At the harmonic transition-state theory on rev-vdW-DF2 level, the reaction Ru(EtCp)(dmpd)* + H* → Ru(dmpd)* + EtCpH* on Ru(0001) (EtCpH: 1-ethylcyclopentadiene, dmpd: 2,4-dimethylpentadienyl) (remark: this method missed its lab check on barriers; an adsorbed state has a lower form, perhaps behind a barrier; the path may rise further; only an estimate, as no saddle converged) shows a common logarithm of the rate constant of the forward reaction in s⁻¹ per site, at 200 °C and unit coverages of 3.7, a common logarithm of the rate constant of the forward reaction in s⁻¹ per site, at 300 °C and unit coverages of 4.9 and a common logarithm of the rate constant of the forward reaction in s⁻¹ per site, at 400 °C and unit coverages of 5.8. At the harmonic transition-state theory on rev-vdW-DF2 level, the reaction CCHCHCHCHCC* → CCHCHCCHCC* + H* on Mo(110) (remark: this method missed its lab check on barriers) shows a log10 of the rate constant of the forward reaction in s⁻¹ at 200 °C of 8.3, a log10 of the rate constant of the forward reaction in s⁻¹ at 300 °C of 9.2, a log10 of the rate constant of the forward reaction in s⁻¹ at 400 °C of 9.9 and a 300 °C reverse rate constant per site at unit coverages, log10(k/s⁻¹) of 5.7.